Computed values

| Formula | Case | Functional | Remark | Solute segregation energy from its most stable site in bulk Cu to the most favourable segregation site (negative for exothermic segregation) [eV] |
|---|---|---|---|---|
| Mn segregated at the fcc Cu Σ5 (210)[001] symmetric tilt GB | segregant areal density 1.17 nm^-2 | r2SCAN | this method missed its lab check | -0.30 |